Calculated properties

4H-SiC (P63mc), Ge on C's site, 4H polytype, hexagonal (h) C site, charge +1, 1 unpaired electron, no free-carrier scattering, averaged over directions / r2SCAN + T-matrix and Boltzmann transport (remark: this method missed its lab check on dopants that give free carriers; the defect's scattering is probably a little low; leaves out scattering by the defect's spin or reorientation; rough, as its electronic state depends on the k-points) / κL at 300 K with 1 × 10¹⁷ defects/cm³: 425 W/m-K / κL at 300 K with 1 × 10¹⁸ defects/cm³: 399 W/m-K / lattice thermal conductivity κl (300 K, 1e19 defects/cm³): 299 W/m-K / lattice thermal conductivity at 300 K for a defect concentration of 1 × 10²⁰ cm⁻³: 149 W/m-K
AlN, Pt at the Al position (Pt_Al), 1×10^20 uncharged defects per cm³, each with 3 unpaired electrons, mean over directions / HSE06 (partly with r2SCAN force constants) + T-matrix and Boltzmann transport (remark: the same calculation in r2SCAN missed its lab check; leaves out scattering by the defect's spin or reorientation) / phonon thermal conductivity kph at 300 K for a Casimir length of 20 nm: 29.6 W/m-K / phonon thermal conductivity kph at 300 K for a Casimir length of 100 nm: 62.8 W/m-K / phonon thermal conductivity kph at 300 K for a Casimir length of 1000 nm: 95.0 W/m-K
alpha-Al₂O₃, H at the O position (H_O), charge state -1, off-site H (interstitial–vacancy-like), free-carrier scattering neglected, directionally averaged / r2SCAN + T-matrix and Boltzmann transport (remark: this method missed its lab check on dopants that give free carriers; the defect's scattering is probably a little low) / κL at 300 K with 1 × 10¹⁷ defects/cm³: 39.5 W/m-K / κL at 300 K with 1 × 10¹⁸ defects/cm³: 39.4 W/m-K / lattice thermal conductivity κl (300 K, 1e19 defects/cm³): 38.0 W/m-K / lattice thermal conductivity at 300 K for a defect concentration of 1 × 10²⁰ cm⁻³: 30.0 W/m-K / 300 K lattice thermal conductivity at a defect density of 1E21 cm-3: 15.0 W/m-K
diamond (C), Ba at a substitutional site (Ba_C), uncharged / PBEsol (partly with r2SCAN force constants) + T-matrix and Boltzmann transport (remark: the same calculation in r2SCAN missed its lab check; rough, as it's largely extrapolated to long waves; from a small supercell, whose images affect the defect strongly) / 300 K lattice thermal conductivity at a defect density of 1E21 cm-3: 88.6 W/m-K
ZnInGaO₄ (R3m, rhombohedral), Hf at the In position (Hf_In), ordered structure, charge state +1, phonon-carrier scattering neglected, directionally averaged / HSE06 (partly with r2SCAN force constants) + T-matrix and Boltzmann transport (remark: the same calculation in r2SCAN missed its lab check on dopants that give free carriers; the defect's scattering is probably a little low; the real, disordered material conducts heat much less well) / κL at 300 K with 1 × 10¹⁷ defects/cm³: 25.4 W/m-K / κL at 300 K with 1 × 10¹⁸ defects/cm³: 25.4 W/m-K / lattice thermal conductivity κl (300 K, 1e19 defects/cm³): 25.0 W/m-K / lattice thermal conductivity at 300 K for a defect concentration of 1 × 10²⁰ cm⁻³: 22.8 W/m-K / 300 K lattice thermal conductivity at a defect density of 1E21 cm-3: 15.7 W/m-K
rutile SnO₂, Na at the Sn position (Na_Sn), 1×10²⁰ cm⁻³ of defects in the -3 charge state, neglecting phonon-carrier scattering / PBEsol (partly with r2SCAN force constants) + T-matrix and Boltzmann transport (remark: the same calculation in r2SCAN missed its lab check on dopants that give free carriers; the defect's scattering is probably a little low; the change in the bonds probably reaches beyond the atoms calculated) / lattice thermal conductivity perpendicular to the c axis at 300 K: 24.1 W/m-K / phonon thermal conductivity parallel to the c-axis at T = 300 K: 32.5 W/m-K
monoclinic Ga₂O₃, W at the Ga position (W_Ga), Ga_oct site, charge state +3, n_def = 1 × 10²⁰ cm⁻³, scattering by free carriers not included, isotropic average / r2SCAN + T-matrix and Boltzmann transport (remark: this method missed its lab check on dopants that give free carriers; the defect's scattering is probably a little low; the change in the bonds probably reaches beyond the atoms calculated) / phonon thermal conductivity kph at 300 K for a Casimir length of 20 nm: 4.56 W/m-K / phonon thermal conductivity kph at 300 K for a Casimir length of 100 nm: 6.31 W/m-K / phonon thermal conductivity kph at 300 K for a Casimir length of 1000 nm: 8.62 W/m-K
beta-Si₃N₄ (P6₃/m, hexagonal), Sc at the Si position (Sc_Si), -1 charge state, excluding phonon scattering by free carriers, isotropic average / r2SCAN + T-matrix and Boltzmann transport (remark: this method missed its lab check on dopants that give free carriers; the defect's scattering is probably a little low; this method makes the pure crystal's conductivity far too high) / κL at 300 K with 1 × 10¹⁷ defects/cm³: 204 W/m-K / κL at 300 K with 1 × 10¹⁸ defects/cm³: 198 W/m-K / lattice thermal conductivity κl (300 K, 1e19 defects/cm³): 160 W/m-K / lattice thermal conductivity at 300 K for a defect concentration of 1 × 10²⁰ cm⁻³: 80.7 W/m-K
InP, Ti at the In position (Ti_In), charge state +1, free-carrier scattering neglected / r2SCAN + T-matrix and Boltzmann transport (remark: this method missed its lab check on dopants that give free carriers; the defect's scattering is probably a little low) / κL at 300 K with 1 × 10¹⁷ defects/cm³: 64.1 W/m-K / κL at 300 K with 1 × 10¹⁸ defects/cm³: 62.9 W/m-K / lattice thermal conductivity κl (300 K, 1e19 defects/cm³): 53.7 W/m-K / lattice thermal conductivity at 300 K for a defect concentration of 1 × 10²⁰ cm⁻³: 28.1 W/m-K / 300 K lattice thermal conductivity at a defect density of 1E21 cm-3: 11.3 W/m-K
zinc-blende AlAs (F-43m), Cu on Al's site, charge -2, no free-carrier scattering / PBEsol (partly with r2SCAN force constants) + T-matrix and Boltzmann transport (remark: the same calculation in r2SCAN missed its lab check on dopants that give free carriers; the defect's scattering is probably a little low) / κL at 300 K with 1 × 10¹⁷ defects/cm³: 70.4 W/m-K / κL at 300 K with 1 × 10¹⁸ defects/cm³: 69.3 W/m-K / lattice thermal conductivity κl (300 K, 1e19 defects/cm³): 61.2 W/m-K / lattice thermal conductivity at 300 K for a defect concentration of 1 × 10²⁰ cm⁻³: 36.8 W/m-K / 300 K lattice thermal conductivity at a defect density of 1E21 cm-3: 15.6 W/m-K